First-principles data

LAK run on Sr2MgP2 [Cmc21] finished: density ρ = 3.19 g/cm³
r²SCAN run on tetragonal WOCl3 [No. 136] finished: density ρ = 4.33 g/cm³, energy above the convex hull of competing phases = -11 meV per atom, crystal binding energy relative to isolated atoms = 4.38 eV per atom